InAgSr (Imm2), under biaxial strain of -2.25% in the (001) plane, other dimensions fixed by GGA-PBEsol (remark: without LO-TO splitting) -> highest phonon wavenumber at q = 0 (without LO–TO splitting) 151 cm-1
Al2ZnW (I-4m2), ε_biax = +2% in the (001) plane by GGA-PBEsol (remark: without LO-TO splitting) -> highest phonon wavenumber at q = 0 (without LO–TO splitting) 331 cm-1
SnPb4S5 (R-3m) by r²SCAN (remark: without LO-TO splitting) -> highest phonon wavenumber at q = 0 (without LO–TO splitting) 237 cm-1
Cu8Ru (I4/mmm), at 3 GPa by PET-MAD-S 1.6 (machine-learned potential) (remark: without LO-TO splitting) -> highest phonon wavenumber at q = 0 (without LO–TO splitting) 238 cm-1
PbMn (P213) by HSE06 (remark: without LO-TO splitting) -> highest phonon wavenumber at q = 0 (without LO–TO splitting) 137 cm-1
Cs2TeCl4I2 (I4/mmm), at 3 GPa by r²SCAN (remark: without LO-TO splitting) -> highest phonon wavenumber at q = 0 (without LO–TO splitting) 279 cm-1
InCsO2 (R-3m) by PBEsol+D3 (remark: without LO-TO splitting) -> highest phonon wavenumber at q = 0 (without LO–TO splitting) 460 cm-1
Pb2Na2S3 (C2/m) by GGA-PBEsol (remark: without LO-TO splitting) -> highest phonon wavenumber at q = 0 (without LO–TO splitting) 251 cm-1